Calculated properties

We ran ωB97M-V/C-PCM//B3LYP-D4 with no outer waters on the formation of [Zn(C$_2$H$_8$N$_2$)(H$_2$O)$_4$]²⁺ from [Zn(H$_2$O)$_6$]²⁺ and C$_2$H$_8$N$_2$ with release of 2 H$_2$O in aqueous solution (ligand, in any protonation state: ethylenediamine) (remark: the same calculation in ωB97M-V/SMD missed its lab check) and found that its log₁₀ K$_{bind}$ (25 °C) is 13.8.
We ran r2SCAN-D4//ωB97X-D3(BJ) on the SiClI$_2$ + F channel of gas-phase SiFClI$_2$ dissociation (remark: not checked against measurements) and found that its D_0 is 6.12 eV.
We ran r2SCAN+rVV10 on rock salt ZnO with uncompensated vacancies on 2.08% of the O sites (stress-free, Zn48O47 cell) and found that its volume per cation is 19.21 Å^3.
When the Y interstitial in elemental silicon-I (minimum-energy configuration at every charge state) is calculated with DD-r2SCAN, the (3+/2+) charge transition level above the VBM is 0.20 eV, the ∂(ε(+3/+2) − E$_{VBM}$)/∂P is -14 meV/GPa and the pressure coefficient of the energy separation from the (+3/+2) level up to the CBM is -3 meV/GPa.
We ran r2SCAN-D4/SMD//B3LYP-D4 on the aqueous cleavage of the Si-O bond of Si(OH)3-OSO2OH (a cluster model of SiO2 in sulfuric acid) by OH⁻ (1 M etchant, 3 more waters treated explicitly, associative channel) (remark: this method missed its lab check; the change with temperature is unreliable) and found that its log10 of the Eyring rate constant per bond (s⁻¹) at 80 °C and 1 M etchant is 6.7.
We ran PW6B95-D3(BJ)//ωB97X-D3(BJ) on the gas-phase reaction Ru(EtCp)(dmpd) + Si(NH2)4 → Ru(NHSi(NH2)3)(EtCp) + Hdmpd (second reactant: a molecular model of an amino group; surface modeled: silicon nitride; Hdmpd: 2,4-dimethyl-1,3-pentadiene, dmpd: 2,4-dimethylpentadienyl) (remark: not checked against measurements; the saddle lies below the separated products) and found that its enthalpy of the singlet transition state relative to the separated reactants at 298 K is 99.7 kJ/mol.
When the reaction Ru(dmbd)(CO)2* → Ru(dmbd)(CO)* + CO* on Ru/Si-terminated CsCl-type RuSi(110) (dmbd: 2,3-dimethylbutadiene) is calculated with r2SCAN+rVV10//rev-vdW-DF2 (remark: the same calculation in rev-vdW-DF2 missed its lab check), the forward activation barrier from the adsorbed reactant is 0.13 eV.
When the product complex of the gas-phase reaction Si(OCH3)3(CH2CH2CH3) + Si(OH)2(OSiH3)2 → Si(OCH3)2(CH2CH2CH3)(OSi(OH)(OSiH3)2) + CH3OH (singlet; second reactant: a molecular model of a geminal silanol; surface modeled: silica) is calculated with ωB97M-V//ωB97X-D3(BJ) (remark: not checked against measurements), the ΔH_298 with respect to the isolated reactants is -74.8 kJ/mol.